{"formula": "W_Al substitutional defect at the Σ9 (221)[1-10] symmetric tilt GB in NiAl (CsCl type)", "case": "substitutional at the most open Al site, one solute per 0.74 nm²", "xc": "r²SCAN", "remark": "not checked against measurements", "solute segregation energy, referenced to a substitutional site in bulk NiAl (negative values favour segregation) [eV]": -0.28}